Calculated properties

adsorbed Al(CH3) on the (211) surface of rhodium, periodic surface cell of 1.07 square nanometres / optB88-vdW//rev-vdW-DF2 (remark: not checked against measurements; at best metastable in rev-vdW-DF2; a forced packing, past saturation) / adsorbate formation energy averaged over the layer, 12.2 nm⁻², with chemical potentials set by Al(s), CH4(g) and H2(g) -0.96 eV
an adlayer of atomic H on Si-terminated ZrSi2(021) (axes c < a < b), 0.92 nm² cell / r2SCAN+rVV10//rev-vdW-DF2 (remark: not checked against measurements) / adlayer formation energy per adsorbate at 1.1/nm², with gas-phase H2 as the reference state -0.66 eV / adlayer formation energy per adsorbate at 4.4/nm², with gas-phase H2 as the reference state -0.48 eV / adlayer formation energy per adsorbate at 6.6/nm², with gas-phase H2 as the reference state -0.36 eV / adlayer formation energy per adsorbate at 8.7/nm², with gas-phase H2 as the reference state -0.29 eV / adlayer formation energy per adsorbate at 13.1/nm², with gas-phase H2 as the reference state -0.24 eV / adlayer formation energy per adsorbate at 17.5/nm², with gas-phase H2 as the reference state -0.18 eV
an adlayer of atomic O on Al-terminated γ-TiAl(110), 1.37 nm² cell / optB88-vdW//rev-vdW-DF2 (remark: not checked against measurements; the surface itself rearranges; lies above a mixture of thinner and denser layers in rev-vdW-DF2) / adlayer formation energy per adsorbate at 6.6/nm², with gas-phase O2 as the reference state -4.66 eV / adlayer formation energy per adsorbate at 8.8/nm², with gas-phase O2 as the reference state -4.69 eV / adlayer formation energy per adsorbate at 11.0/nm², with gas-phase O2 as the reference state -4.73 eV / adlayer formation energy per adsorbate at 13.1/nm², with gas-phase O2 as the reference state -4.76 eV / adlayer formation energy per adsorbate at 15.3/nm², with gas-phase O2 as the reference state -4.76 eV / adlayer formation energy per adsorbate at 17.5/nm², with gas-phase O2 as the reference state -4.77 eV
C/NiSi2(111) adlayer system with atomic C on the Si termination, periodic surface cell of 1.15 square nanometres / optB88-vdW//rev-vdW-DF2 (remark: not checked against measurements; the surface itself rearranges) / mean formation energy per adsorbate at 8.7 per nm², against CH4(g) and H2(g) 2.33 eV / mean formation energy per adsorbate at 9.5 per nm², against CH4(g) and H2(g) 2.35 eV / mean formation energy per adsorbate at 10.4 per nm², against CH4(g) and H2(g) 2.41 eV
an adlayer of atomic Cl on Ni-terminated δ-Ni2Si(100) (axes b < a < c), 1.05 nm² cell / RPBE//rev-vdW-DF2 (remark: not checked against measurements; the surface itself rearranges; a forced packing, past saturation) / adlayer formation energy per adsorbate at 13.4/nm², with gas-phase Cl2 as the reference state -0.41 eV
H/CoSi2(111) adlayer system with atomic H on the Si termination, periodic surface cell of 1.12 square nanometres / optB88-vdW//rev-vdW-DF2 (remark: not checked against measurements; lies above a mixture of thinner and denser layers in rev-vdW-DF2) / adlayer formation energy per adsorbate at 8.1/nm², with gas-phase H2 as the reference state -0.23 eV
CH3O adlayer/TiSi(210) (Si-terminated, b < c < a), periodic surface cell of 0.97 square nanometres / RPBE//rev-vdW-DF2 (remark: not checked against measurements) / Ē_f per adsorbate (θ = 1.0 nm⁻², zero of energy: CH4(g), H2O(g), H2(g)) 0.44 eV / Ē_f per adsorbate (θ = 2.1 nm⁻², zero of energy: CH4(g), H2O(g), H2(g)) 0.43 eV / Ē_f per adsorbate (θ = 3.1 nm⁻², zero of energy: CH4(g), H2O(g), H2(g)) 0.47 eV / Ē_f per adsorbate (θ = 4.1 nm⁻², zero of energy: CH4(g), H2O(g), H2(g)) 0.49 eV / Ē_f per adsorbate (θ = 6.2 nm⁻², zero of energy: CH4(g), H2O(g), H2(g)) 0.81 eV / Ē_f per adsorbate (θ = 8.2 nm⁻², zero of energy: CH4(g), H2O(g), H2(g)) 1.06 eV
adsorbed layer of atomic fluorine on NiSi(010) (Ni/Si-terminated, cell axes b < a < c), periodic surface cell of 1.16 square nanometres / optB88-vdW//rev-vdW-DF2 (remark: not checked against measurements; the surface itself rearranges; at best metastable in rev-vdW-DF2; may be far too high, as forms that rebuild the surface were set aside) / adlayer formation energy per adsorbate at 13.9/nm², with gas-phase F2 as the reference state -3.79 eV / adlayer formation energy per adsorbate at 14.7/nm², with gas-phase F2 as the reference state -3.66 eV
adlayer of atomic F on Ru/Si-terminated CsCl-type RuSi(110), periodic surface cell of 0.97 square nanometres / r2SCAN+rVV10//rev-vdW-DF2 (remark: not checked against measurements; the surface itself rearranges; may be too high, as it was run without spin) / adlayer formation energy per adsorbate at 12.3/nm², with gas-phase F2 as the reference state -3.49 eV
RhAl(110) slab with Al/Rh termination and a C2H5 adsorbate layer, periodic surface cell of 1.01 square nanometres / r2SCAN+rVV10//rev-vdW-DF2 (remark: not checked against measurements) / mean formation energy per adsorbate at 1.0 per nm², against CH4(g) and H2(g) 1.39 eV / mean formation energy per adsorbate at 3.0 per nm², against CH4(g) and H2(g) 1.37 eV / mean formation energy per adsorbate at 4.0 per nm², against CH4(g) and H2(g) 1.33 eV / mean formation energy per adsorbate at 4.9 per nm², against CH4(g) and H2(g) 1.36 eV / mean formation energy per adsorbate at 5.9 per nm², against CH4(g) and H2(g) 1.41 eV / mean formation energy per adsorbate at 6.9 per nm², against CH4(g) and H2(g) 1.63 eV
P/RuAl(100) adlayer system with atomic P on the Al termination, periodic surface cell of 1.07 square nanometres / r2SCAN+rVV10//rev-vdW-DF2 (remark: not checked against measurements) / mean formation energy per adsorbate at 0.9 per nm², against PH3(g) and H2(g) -1.30 eV / mean formation energy per adsorbate at 3.7 per nm², against PH3(g) and H2(g) -1.10 eV / mean formation energy per adsorbate at 5.6 per nm², against PH3(g) and H2(g) -0.82 eV / mean formation energy per adsorbate at 9.3 per nm², against PH3(g) and H2(g) -0.59 eV / mean formation energy per adsorbate at 11.2 per nm², against PH3(g) and H2(g) -0.52 eV / mean formation energy per adsorbate at 13.0 per nm², against PH3(g) and H2(g) -0.49 eV
O/Al3Ta(110) adlayer system with atomic O on the Al termination, periodic surface cell of 1.4 square nanometres / r2SCAN+rVV10//rev-vdW-DF2 (remark: not checked against measurements; the surface itself rearranges; lies above a mixture of thinner and denser layers in rev-vdW-DF2) / adlayer formation energy per adsorbate at 12.9/nm², with gas-phase O2 as the reference state -4.22 eV